First-principles data

According to MS2, ordered Sn0.375Ge0.625Se0.875Te0.125 (Pm) has a calculated smallest valence-to-conduction band gap at the same k-point of 0.641 eV.
At the GW (G₀W₀@PBE) level, ZnBeSe2 (P3m1) shows a calculated smallest valence-to-conduction band gap at the same k-point of 3.523 eV.
At the HSE06@PBE level, ordered Al0.5Ga0.5P0.5As0.25Sb0.25 (Cm) ((100) in-plane biaxial strain of -1.5%, no out-of-plane cell relaxation) shows a calculated smallest valence-to-conduction band gap at the same k-point of 1.363 eV.
According to WC, ordered CaZr0.5Ti0.5O3 (P4/mmm) has a calculated smallest valence-to-conduction band gap at the same k-point of 2.511 eV.
According to HSE06@PBE, nitratine (NaNO3) (R-3c) has a calculated smallest valence-to-conduction band gap at the same k-point of 5.499 eV.
At the PBEsol level, Al4PAs3 (Cm) (on the lattice of Ga4PAs3) shows a calculated smallest valence-to-conduction band gap at the same k-point of 1.668 eV.
At the r2SCAN level, fluorite-type SrF2 shows a calculated smallest valence-to-conduction band gap at the same k-point of 7.465 eV.
At the PBEsol level, ordered In0.75Al0.25As (Pmm2) (remark: doubtful: the gap is so narrow that the bands may be crossed or inverted) shows a calculated smallest valence-to-conduction band gap at the same k-point of 0.093 eV.
At the PBE+D3(BJ) level, ordered Mg0.5Cd0.5Te (P-4m2) (+2.4% uniaxial deformation along [001], cell otherwise fixed) shows a calculated smallest valence-to-conduction band gap at the same k-point of 1.491 eV.
According to PBE, ordered Hf0.5Ti0.5O2 (I4_1md) (biaxially strained by +1.5% in the (001) plane) has a calculated smallest valence-to-conduction band gap at the same k-point of 2.469 eV.
According to r2SCAN, ZrSiO4 (C2) (at 4 GPa) has a calculated smallest valence-to-conduction band gap at the same k-point of 5.366 eV.
At the HSE06@PBE level, ordered K0.5Li0.5NbO3 (R3) shows a calculated smallest valence-to-conduction band gap at the same k-point of 4.540 eV.
According to HSE06@PBE, Ta2AgNaO6 (R3) (under an applied pressure of 2 GPa) has a calculated smallest valence-to-conduction band gap at the same k-point of 3.995 eV.
According to PBEsol, ordered Ge0.5Si0.5O2 (Cmmm) (biaxially strained by +2% in the (100) plane) has a calculated smallest valence-to-conduction band gap at the same k-point of 2.489 eV.
According to LDA, Ga2InN3 (P6_3mc) (+3% uniaxial deformation along [11-20], cell otherwise fixed) has a calculated smallest valence-to-conduction band gap at the same k-point of 0.482 eV.
At the GW (G₀W₀@PBE) level, antifluorite Ca2Ge shows a calculated smallest valence-to-conduction band gap at the same k-point of 1.213 eV.
According to PBE, SnSi5C6 (Cm) (biaxially strained by +2.4% in the (001) plane) has a calculated smallest valence-to-conduction band gap at the same k-point of 1.231 eV.
According to HSE06, Mg3Ca3N4 (P2/m) has a calculated smallest valence-to-conduction band gap at the same k-point of 1.244 eV.
Experiment gives NbCl5 (C2/m) a band gap of 2.7 eV. According to r2SCAN, NbCl5 (I4/m) has a calculated smallest valence-to-conduction band gap at the same k-point of 2.013 eV.
At the HSE06@PBE level, 4H-GeC (initial space group P63mc) shows a calculated smallest valence-to-conduction band gap at the same k-point of 4.171 eV.
At the HSE06@PBE level, ordered ZnSn0.5Si0.5O3 (R3) shows a calculated smallest valence-to-conduction band gap at the same k-point of 4.006 eV.
At the HSE06@PBE level, TaSbO5 (I4mm) (under an applied pressure of 3 GPa) shows a calculated smallest valence-to-conduction band gap at the same k-point of 3.864 eV.
At the PBEsol level, Hf2SnBaO6 (Pmm2) shows a calculated smallest valence-to-conduction band gap at the same k-point of 3.183 eV.
At the PBE0@PBE level, TaK3O8 (I-42m) (biaxially strained by -0.8% in the (001) plane) shows a calculated smallest valence-to-conduction band gap at the same k-point of 6.481 eV.
According to LDA, SnTiS4 (P-3m1) has a calculated smallest valence-to-conduction band gap at the same k-point of 0.521 eV.
Measurements on CdO (Fm-3m) find a smallest direct gap of 2.2 eV. According to HSE06, wurtzite CdO has a calculated smallest valence-to-conduction band gap at the same k-point of 1.122 eV.
As measured, unstrained SiC (cubic, F-43m) has a smallest direct gap of 6.0 eV (300 K). According to GW (G₀W₀@PBEsol), SiC (P3m1) (sheared by +2.25% between the [0001] and [1-100] axes) has a calculated smallest valence-to-conduction band gap at the same k-point of 3.737 eV.
According to PBE, ordered ZnS0.5Se0.25Te0.25 (R3m) has a calculated smallest valence-to-conduction band gap at the same k-point of 0.241 eV.
At the PBE0@PBE level, YGe2TaO6 (Fm-3m) shows a calculated smallest valence-to-conduction band gap at the same k-point of 3.440 eV.
At the r2SCAN level, AuKS (Cmcm) (-2.4% [001] uniaxial strain) shows a calculated smallest valence-to-conduction band gap at the same k-point of 2.619 eV.
At the HSE06@PBE level, ordered In0.5Ga0.5S0.125Se0.875 (P3m1) shows a calculated smallest valence-to-conduction band gap at the same k-point of 1.188 eV.
At the TASK level, ordered Ga0.5Al0.5As0.5P0.5 (Pmm2) (under an applied pressure of 3 GPa) shows a calculated smallest valence-to-conduction band gap at the same k-point of 2.375 eV.